DFT results

Q: What does r²SCAN give for orthorhombic NiP (Cmcm)?
A: The crystallographic density Dx is 5.84 g cm⁻³, the decomposition energy (negative if stable) is 319 meV per atom, the cohesive energy is 4.19 eV atom⁻¹ and the density of states at the Fermi energy is 0.63 per eV per atom.

Task: estimate the r²SCAN result for Sc4InN5 (I4/m).
Answer: crystallographic density Dx 5.21 g cm⁻³, decomposition energy (negative if stable) 59 meV per atom and cohesive energy 5.95 eV atom⁻¹